Within DFT (LDA), TiRuAl<sub>2</sub> (space group F-43m, No. 216) (+2.25% (111) biaxial strain, out-of-plane dimension fixed) (remark: doubtful: the gap is so narrow that the bands may be inverted) is found to have an electron effective mass m* of 0.36 mₑ.
Mg<sub>5</sub>Lu (space group P4/mmm, No. 123) was studied in DFT-PBEsol (remark: without LO-TO splitting), where its highest optical phonon frequency at Γ equals 250 1/cm.
perovskite-type rubidium tantalate was studied in r2SCAN+SOC, where its calculated bandgap energy equals 2.4 eV.
magnesium hexafluorotitanate (space group P-31c, No. 163) was studied in DFT-r2SCAN, where its V/N equals 12 Å³ per atom.
Within DFT-PBEsol, In<sub>4</sub>Al<sub>3</sub>P<sub>4</sub>Sb<sub>3</sub> (space group R3m, No. 160) is found to have a V/N of 27 Å³ per atom.
Within DFT (LDA), BiPOS<sub>2</sub> (space group P4/nmm, No. 129) (at 1 gigapascals) is found to have a V/N of 17 Å³ per atom.
vanadium ditelluride (space group P6<sub>3</sub>mc, No. 186) was studied in vdW-DF2 (remark: doubtful), where its magnetic moment equals 0.4 μB per atom.
BaB<sub>2</sub>PbO<sub>6</sub> (space group R-3, No. 148) was studied in DFT-r2SCAN, where its electron effective mass m* equals 0.86 mₑ.
Within HSEsol, ZrCo<sub>2</sub>P<sub>2</sub> (space group P-3m1, No. 164) is found to have a calculated bandgap energy of 0.0 eV.
In<sub>2</sub>NbVO<sub>8</sub> (space group P2, No. 3) was studied in DFT-HSE06, where its calculated smallest direct gap equals 3.559 eV.
CdZn<sub>5</sub>S<sub>4</sub>Te<sub>2</sub> (space group R3, No. 146) was studied in DD-r2SCANH, where its calculated bandgap energy equals 2.5 eV.
Within DFT (LDA), ZrMnGe (space group I4/mmm, No. 139) (under uniaxial strain of +2.25% in the [001] direction, other dimensions fixed) is found to have a density of states N(E) averaged over approximately E<sub>F</sub> ± 0.2 eV of 0.831 states/eV per atom, a spin polarisation near the Fermi level of 33.17 %, a largest on-site spin moment of 1.519 μB, an energy difference ΔE with respect to the unstrained lattice of 5.723 meV/atom and an axial stress under uniaxial loading (tensile positive) of 4.328 GPa.
TiMoS2Te2 (space group P-6m2) (+2.25% biaxial strain in the (0001) plane) was studied in rev-vdW-DF2, where its calculated bandgap energy equals 0.0 eV.
Within revTPSS, BeAs<sub>2</sub> (space group C2/c, No. 15) (at 12 gigapascals) (remark: doubtful) is found to have an electron effective mass m* of 0.36 mₑ.
Os<sub>2</sub>Au<sub>5</sub>Si (space group Pbam, No. 55) (in the Fe<sub>2</sub>Au<sub>5</sub>Si lattice) was studied in DFT-r2SCAN, where its density of states N(E) averaged over approximately E<sub>F</sub> ± 0.4 eV equals 0.592 states/eV per atom.
Within PET-OMat-S (machine-learned potential), Mg<sub>2</sub>FeIr<sub>4</sub>Ge<sub>3</sub> (space group P-4m2, No. 115) is found to have a K<sub>0</sub> of 144 GPa.